| compound | system | method | remark | lower-bound log₁₀ uptake-rate ratio, oxidised W/SiOCH, at 150 °C | upper bound on log10(r_ox-W/r_SiOCH) at 150 °C |
|---|---|---|---|---|---|
| amorphous WO3 with 4.1 OH per nm² (a model of tungsten's native oxide) versus methylated amorphous SiO2 (a model of SiOCH), with 2.8 Si-CH3 and 1.4 OH per nm² | initial uptake of bis(ethylcyclopentadienyl)ruthenium after the inhibitor trimethoxy(propyl)silane (100 Pa; a full layer wherever it stays), 10 Pa precursor partial pressure | transition-state theory on optB88-vdW//r2SCAN+rVV10 (no better than guessing on published processes) | r2SCAN+rVV10 missed its lab check on sticking probabilities; first steps on ideal surfaces, not a film's selectivity; one patch of a glass that a learned potential made; the limits are for a further step that takes 1 s or no time; the slab may have a lower form; this approach missed its lab check on selectivity; uptake on SiOCH may be too high; uptake on oxidised W is rough | -15.3 | -11.6 |